First-principles data

## (2×1) Si(100) with F on every dimer atom, one each, etch step (*Si)SiF3 → *SiF + SiF2(g) (SiF2 leaving; once the site has reacted with 2 F2), in-plane supercell area: 1.18 nm2
ωB97M-V//r²SCAN+rVV10 results
remark: r2SCAN+rVV10 missed its lab check on barriers
Ea: 2.11 eV
Ea,rev (from the adsorbed products): 0.22 eV
largest cumulative energy rise from any state to a later one on the reaction and desorption pathway: 2.20 eV

## Al dopant on the Zr site at the 180° (010) domain wall in orthorhombic Pca2_1 ZrO2, tetragonal motif maintained across the boundary, polar layers not offset, defect with charge -1 at (0, 0, 0) in the paraelectric parent cell, 54 Å² of boundary per defect
r²SCAN on r²SCAN+rVV10 geometries results
remark: not checked against measurements; uncorrected for its images' field, which can attract the wall
abs(E_domain 1 − E_domain 2) of the defect: 0.000 eV

## amorphous In-Ga-Zn oxide (In:Ga:Zn = 5:1:3), In atom (neighbours O at 2.07, 2.10, 2.15, 2.15 and 2.23 Å; nearest metal Zn at 2.94 Å; 2.32 Å from the defect) at an O vacancy (charge +2; the missing O was bonded to 3 In and 1 Ga; nearest metals In at 2.3 Å, In at 2.3 Å, Ga at 2.5 Å, In at 2.6 Å and In at 3.4 Å)
LAK ΔSCF on r²SCAN geometries results
remark: not checked against measurements; a learned potential made the glass; without the cell's charged background, about 0.2 eV higher per unit of positive charge
ΔBE(In 3d) relative to the In mean in the defect-free film: 0.26 eV

## isolated neutral Pd–Ir atom pair, spin-polarized (unrestricted), lowest state found
scalar-relativistic r²SCAN results
spin-squared expectation value ⟨S²⟩ at 0.4 Å: 8.76
spin-squared expectation value ⟨S²⟩ at 0.45 Å: 3.89
spin-squared expectation value ⟨S²⟩ at 0.5 Å: 0.75
spin-squared expectation value ⟨S²⟩ at 0.6 Å: 3.76
spin-squared expectation value ⟨S²⟩ at 0.7 Å: 3.76
spin-squared expectation value ⟨S²⟩ at 0.8 Å: 3.76